We ran PBEsol on WC-type niobium(III) nitride (at a (0001) biaxial strain of -0.5%) and found that its average DOS within approximately ±0.4 eV of the Fermi level is 0.132 states/eV per atom.
We ran PBE on As at the Ge position (AsGe) in monoclinic GeSiW [C2/m, No. 12] (substituted fraction x = 1/12) and found that its average DOS within approximately ±0.4 eV of the Fermi level is 0.210 states/eV per atom.
We ran PBEsol on cubic Co4NbTi [F-43m, No. 216] and found that its average DOS within approximately ±0.4 eV of the Fermi level is 1.440 states/eV per atom, its electron spin polarization in an energy window around EF is -10.23 % and its highest spin moment of any atom is 0.426 Bohr magnetons.
We ran RPBE on Ru [Im-3m] and found that its average DOS within approximately ±0.4 eV of the Fermi level is 2.054 states/eV per atom.
When Sn at the Ge position (SnGe) in a sheet of GaGeSbTe4 (substituted fraction x = 1/4) is calculated with PBEsol, the average DOS within approximately ±0.4 eV of the Fermi level is 0.413 states/eV per atom.
When rhombohedral CGeSiSn [R3m, No. 160] (-2% biaxial strain in the (0001) plane, indexed on the ordered cell) is calculated with PBE, the average DOS within approximately ±0.4 eV of the Fermi level is 0.075 states/eV per atom.
We ran PBE on Co3NiAl4 [Im-3m] and found that its average DOS within approximately ±0.4 eV of the Fermi level is 0.522 states/eV per atom, its electron spin polarization in an energy window around EF is 18.10 % and its highest spin moment of any atom is 0.320 Bohr magnetons.
When orthorhombic AlCuNbRu [Pmmm, No. 47] is calculated with PBEsol, the average DOS within approximately ±0.4 eV of the Fermi level is 0.544 states/eV per atom.
We ran LDA on Li at the Au position (LiAu) in cubic Au2CaCd [Fm-3m, No. 225] (substituted fraction x = 1/16) and found that its average DOS within approximately ±0.4 eV of the Fermi level is 0.381 states/eV per atom.
When a neutral Ta-site vacancy (VTa) (site 1 of 2) in orthorhombic C4Ta3Ti [Cmmm, No. 65] (32 atoms per supercell) is calculated with r²SCAN, the average DOS within approximately ±0.4 eV of the Fermi level is 0.222 states/eV per atom.
We ran PBE on Ba substituting for La in LaRu2P2 [I4/mmm] (1 in 5) and found that its average DOS within approximately ±0.4 eV of the Fermi level is 0.511 states/eV per atom.
When trigonal ReS3SeW [P3m1, No. 156] is calculated with LAK (remark: doubtful: the average over energy may be far from the value at the Fermi level itself, and can even change the other way), the average DOS within approximately ±0.4 eV of the Fermi level is 0.250 states/eV per atom.